Simulation summary

orthorhombic Hf0.5Zr0.5O2(100) on amorphous SiO2, O atom (bonded to 2 Si at 1.62 to 1.63 Å with an angle of 143°; 5.2 Å from the defect's centre; 4.5 Å into the amorphous SiO2 from the other interface) at an O vacancy (charge 0; 4.6 Å into the amorphous SiO2 from the interface) in a stack by r2SCAN ΔSCF on HSE06 geometries (remark: atoms' shifts narrowly missed their lab check; one small model of the interface; the alloy is an ordered stand-in) => ΔEB(O 1s) relative to the same atom in the defect-free system -0.03 eV
HI* on Ir(111) at an acac precoverage of 3.1 nm⁻², 1.61 nm² cell, acac: acetylacetonate by rev-vdW-DF2 (remark: the layer has a lower arrangement that the search missed; the search may have missed a lower arrangement of the layer) => total net Bader charge summed over the adsorbate atoms 0.01 e, adsorption-induced work function change 0.00 eV, highest unscaled harmonic adsorbate frequency ω_max 2201 1/cm
HfC in Fm-3m, no. 225, vacancy-assisted Sn migration, replacing hafnium, with a hafnium-site vacancy as its partner by PBEsol on r2SCAN geometries (remark: not checked against measurements; a lower resting form isn't counted; a lower path may be missing; activation energies built on it missed their lab check) => 3D migration barrier 5.69 eV, maximum saddle-point energy of the dopant-moving jumps, with the lowest dopant–vacancy pair as zero 2.08 eV
bare W(110), surface W atom (bonded to 10 W, and to Cl of the adsorbate; level with the adsorbate-free surface's top heavy atom; one of 9 alike) beside reacted WOCl4 (split into ClOW (on W) and 3 × Cl (on W)), coverage 0.88 per nm² by PBEsol ΔSCF on r2SCAN+rVV10 geometries (remark: its lab check passed, but had no case like this; other products may be lower) => W 4f7/2 binding energy (referenced to the Fermi level, calibrated to one measured line) 31.23 eV, W 4f7/2 relative binding energy (substrate line set to zero) -0.16 eV
amorphous oxide of In and Ga in the atomic ratio 1:5, Ga atom (bonded to 4 O; 2.84 Å from the defect) at an O vacancy (charge +2; the missing O was bonded to 3 Ga; nearest metals Ga at 2.1 Å, Ga at 2.5 Å, Ga at 2.8 Å, Ga at 3.1 Å and Ga at 3.2 Å) by r²SCAN (remark: such values missed their lab check; a learned potential made the glass; the sign means little, as η is near 1) => ⁷¹Ga quadrupole coupling constant (C_Q) 13.8 MHz, asymmetry ηQ of the quadrupole coupling tensor 0.99
aqueous [La(NO3)(OH)(H2O)6]⁺, dodecahedral, singlet, ligand bound by 1 O; ligand, in any protonation state: nitrate by ωB97M-V/SMD//B3LYP-D4 with 12 explicit outer waters => Σq_IAO(outer H2O) 0.24 e
rutile SnO2 in P42/mnm, Zn on Sn's site, charge +1, spin 3/2, about Cs symmetry, nucleus: O with 2 Sn at 2.18 to 2.19 Å and 1 Zn at 2.28 Å, 2.88 Å from the atom with the most spin by PBEsol on HSE06 geometries (remark: a lower, rearranged state exists; not a gapped ground state in this method) => ¹⁷O isotropic hyperfine coupling constant -8.15 MHz, A_dip(¹⁷O) (A∥ = A_iso + 2A_dip) -25.3 MHz, ¹⁷O quadrupole coupling constant -5.56 MHz, atomic spin population (Voronoi partitioning) 0.625 electrons
Mo(CO)6 on an unpassivated Si0.5Ge0.5(100) film surface, buckled dimers, primitive (2×2) reconstruction, not dissociated, surface concentration 0.82E14 cm-2 by RPBE-D3//r2SCAN+rVV10 (remark: the same calculation in r2SCAN+rVV10 missed its lab check; one random arrangement of the alloy; at best metastable, as a reacted form is lower in r2SCAN+rVV10) => adsorption energy (negative if bound) -0.46 eV
V_O migration along the (100) twin boundary of monoclinic ZrO2, Q = 0 by DD-PBE0 (remark: the same calculation in r2SCAN missed its lab check; a carrier is delocalized, so it depends on the cell's size) => migration barrier Em, [010] direction 3.30 eV
amorphous oxide with a metal composition of In:Ga:Zn = 1:1:4, O atom (bonded to 2 Ga and 1 Zn; 2.78 Å from the defect) at interstitial H (charge -1; as a hydroxyl; nearest metals Zn at 2.3 Å, Zn at 2.5 Å, Zn at 2.5 Å, Zn at 2.6 Å and Ga at 2.9 Å) by r²SCAN (remark: such values missed their lab check; a learned potential made the glass; it may ionize in a larger cell; metals trap two of the electrons, and in HSE06 such forms are almost never as stable as charge +1; includes a lasting rearrangement of the glass) => ¹⁷O quadrupole coupling C_Q (eQV_zz/h) 5.36 MHz, asymmetry ηQ of the quadrupole coupling tensor 0.36
Ag in Fm-3m, no. 225, solute Ca atoms by RPBE on r2SCAN geometries (remark: the same calculation in r2SCAN missed its lab check on differences between solutes) => activation energy for vacancy-mediated diffusion at equilibrium, referenced to the most stable site 0.96 eV
α-Al2O3 in R-3c, interstitial Fe, net spin 1 μB at charge -1 and 2 μB at charge -2 by HISS (remark: one charge is never the lowest (negative U); the spin is unsure) => offset ΔQ of the potential energy curve minima for charge states -1 and -2 6.39 amu^½ Å, maximum ionic displacement between the -1 and -2 charge states 0.67 angstrom
Pt_1 on clean TiC(100) by transition-state theory on r2SCAN+rVV10 (remark: this method missed its lab check on barriers) => single-path hopping rate in the most favourable direction at 25 °C 7000 s⁻¹, single-path hopping rate in the most favourable direction at 100 °C 260000 s⁻¹, single-path hopping rate in the most favourable direction at 250 °C 1.6e+07 s⁻¹, single-path hopping rate in the most favourable direction at 400 °C 1.5e+08 s⁻¹
amorphous In-Ga oxide (In:Ga = 3:1), O atom (bonded to 3 In and 1 Ga; to 2 In and 1 Ga without the defect; 2.95 Å from the defect) at an O vacancy holding one H (charge -1; as H on metal; the missing O was bonded to 3 In and 1 Ga; nearest metals Ga at 1.7 Å, In at 1.9 Å, In at 2.4 Å, In at 2.5 Å and In at 3.6 Å) by LAK on r2SCAN geometries (remark: such values missed their lab check; a learned potential made the glass; it may ionize in a larger cell; metals trap two of the electrons, and in HSE06 such forms are almost never as stable as charge +1; the sign means little, as η is near 1) => ¹⁷O quadrupole coupling C_Q (eQV_zz/h) -3.60 MHz
the aqueous conversion of [VO(HPO4)(H2O)4] (octahedral, doublet, ligand bound by 1 phosphoryl O, protonated at phosphoryl O) to [VO(HPO4)(H2O)2] (square pyramidal, doublet, ligand bound by 2 phosphoryl O, protonated at phosphoryl O), balanced by liquid water; ligand, in any protonation state: phosphate by ωB97M-V/SMD//B3LYP-D4 with 12 explicit outer waters and a learned potential's vibrations (remark: not checked against measurements; unsure by about 10 kJ/mol) => ΔG°(25 °C) 24.0 kJ/mol
Si2H6* → SiH3SiH2* + H* on I-precovered, Si-terminated NbSi2(10-12) (5.2 I/nm²), supercell area of 1.53 nm² by r2SCAN+rVV10//rev-vdW-DF2 (remark: the same calculation in rev-vdW-DF2 missed its lab check on clean surfaces' barriers; the surface itself rearranges; an adsorbed state may be short-lived; the layer rearranges into a higher form than its reference, and a lower one may exist; no saddle, as the path falls straight to the products; the top lies below the separated reactants or products) => barrier along the proposed path, relative to the adsorbed reactant -0.04 eV
Y-doped layered hexagonal ZnO with charge-compensating cation vacancies (Y on 8.33%, vacancies on 4.17% of cation sites), layers held flat, fully relaxed Zn42Y4O48 supercell, one special quasi-random structure by HSE06 on r2SCAN+rVV10 geometries (remark: not checked against measurements) => VBM relative to wurtzite, aligned at the anions -0.01 eV, conduction band edge position relative to the wurtzite conduction band edge, aligned at the anions 0.00 eV
beta-Ga2O3 in C2/m, N on O's site next to a vacancy of Ga, on the Ga site with 4 O neighbours at a mean 1.84 Å and the O site with 3 Ga neighbours at a mean 1.87 Å, net spin 0 μB at charge -2 and 1 μB at charge -3 by HISS (remark: one charge is never the lowest (negative U); a lower electronic state was found; the pair isn't bound at some charges; other motions may carry the capture; one vibration describes it poorly; the host also self-traps holes; from an extrapolated curve; such barriers missed their lab check, and real ones can be far lower) => Marcus barrier for valence-band hole capture by the -3 charge state 0.00 eV
amorphous oxide of In and Zn in the atomic ratio 1:1, In atom (bonded to 6 O at 2.13 to 2.27 Å), defect-free, melt-quenched sample 6 by r²SCAN (remark: such values missed their lab check, which had only other elements; a learned potential made the glass) => QCC C_Q for In-115 -82 MHz, asymmetry ηQ of the quadrupole coupling tensor 0.62
V2N in P-31m, no. 162, vacancy-assisted Si migration, replacing vanadium, with a vanadium-site vacancy as its partner by optB86b-vdW on r2SCAN geometries (remark: not checked against measurements) => binding energy of the solute–vacancy pair (positive values mean binding) 0.61 eV
2H-AlN, Sc(Al)-V(N) associate, charge 0, spin 1/2, about Cs symmetry, nucleus: Al with 3 N at 1.88 to 1.90 Å, 2.93 Å from the atom with the most spin by PBEsol on HSE06 geometries => e²qQ/h of ²⁷Al 10.2 MHz, atomic spin population (Voronoi partitioning) 0.052 electrons
alpha-quartz SiO2 in P3221, no. 154, Hf(Si)-Na(i) associate, net spin moment: 1 μB for charge 0, 0 μB for charge -1 by HISS (remark: one charge is never the lowest (negative U); a lower electronic state was found; one vibration describes it poorly; such barriers missed their lab check, and real ones can be far lower) => ΔEb for electron capture, q = 0 (classical, from potential energy curves along the configuration coordinate) 0.44 eV, activation barrier for capture of an electron at charge 0, Marcus model 0.07 eV, Marcus barrier for valence-band hole capture by the -1 charge state 1.02 eV
zinc blende ZnSe, Au(i) by r²SCAN => QTAIM charge of the Au atom with the defect in the +1 charge state -0.12 e
adsorbed Ta monomer on compressively strained Cu(100) (3%, biaxial) by r2SCAN+rVV10 (remark: functionals disagree on its spin) => minimum adatom–Cu distance in the ground-state adsorption geometry 2.45 angstrom, vertical adatom height in the most favourable adsorption site, referenced to the clean surface's outermost atom 1.72 angstrom, Bader charge at the most stable site 0.68 e, absolute Hirshfeld spin moment of the adatom at its most stable site 1.34 μB
amorphous In2O3, In atom (bonded to 5 O at 2.10 to 2.20 Å), defect-free, quenched sample 7 by HSE06 on r2SCAN geometries (remark: such values missed their lab check, which had only other elements; a learned potential made the glass) => QCC C_Q for In-115 164 MHz
Nb migration along the Ti-terminated Rh(111)/TiN(111) coincidence interface, 16:13 supercell match, relative rotation 13.9°, with the strain (-0.4% and -0.4%) applied to TiN by GGA-PBEsol (remark: the same calculation in r2SCAN missed its lab check; an idealized interface; metastable, as the host can rebuild around the defect) => solute segregation energy from the preferred site in bulk rhodium (negative for binding) 0.11 eV
the aqueous cleavage of the Si-Si bond of SiH2(SiH3)-SiH3 (a cluster model of silicon) by F⁻, 2 further explicit waters, etchant at 1 mol/L, associative path by DLPNO-CCSD(T)/CBS//B3LYP-D4 plus ωB97M-V/SMD solvation (remark: this method missed its lab check; rough, as its top isn't a saddle) => maximum Gibbs energy rise from the reactants or any minimum to a later transition state at 25 °C 91.3 kJ/mol, log10(k_Eyring/s⁻¹) per bond at 25 °C with 1 mol/L etchant -3.2
solid PdCl2 in Pnnm, etch reaction PdCl2(s) + 2 THF(g) → PdCl2(THF)2(g) by RPBE//r2SCAN+rVV10 (remark: only r2SCAN+rVV10 has a lab check's verdict) => overall reaction energy per removed atom 0.19 eV
am-InGaZnO4, O atom (neighbours Ga at 1.79 Å (which has 3 O), Zn at 1.93 Å (4 O), Zn at 2.08 Å (3 O); 2.2 Å from the defect) at an O vacancy holding one H (charge 0; as H on metal; the missing O was bonded to 2 Ga and 2 Zn; nearest metals Zn at 1.7 Å, Zn at 2.0 Å, Ga at 2.2 Å, Ga at 2.4 Å and Zn at 3.4 Å) by LAK on r2SCAN geometries (remark: a learned potential made the glass; this form is never the stable one in HSE06) => site-projected s spin magnetisation (PAW sphere) 0.005 electrons, p-orbital spin population in the atom's PAW sphere 0.083 electrons
CH3CHI on Mo(110) precovered with 1.7 ethylbenzene molecules per nm², 1.75 nm² cell, PhEt: ethylbenzene by rev-vdW-DF2 (remark: this method missed its lab check on clean surfaces; an adsorbed state may be short-lived; the search may have missed a lower arrangement of the layer) => energy of formation from CH4(g), HI(g) and H2(g) 2.44 eV
O-vacancy center near the dielectric/semiconductor interface of HfO2/SiO2/s-Si0.75Ge0.25(001) (strained to Si), 2.5 Å inside the amorphous SiO2 layer from interface 1, the top (001) Si0.75Ge0.25 face, 2 Si neighbours bonded by TASK (remark: one site in one model; one charge is only metastable; the same calculation in HSE06 missed its lab check) => (+2/+1) charge transition level above the VBM of Si0.75Ge0.25 -0.55 eV, (+2/0) charge transition level above the VBM of Si0.75Ge0.25 -1.78 eV, (+1/0) charge transition level above the VBM of Si0.75Ge0.25 -3.01 eV
GeH4 + SiHCl → GeH3SiH2Cl (insertion, gas phase) by ωB97X-D3(BJ) => q(Ge) (Hirshfeld, product) 0.18 e, q(Si) (Hirshfeld, product) 0.25 e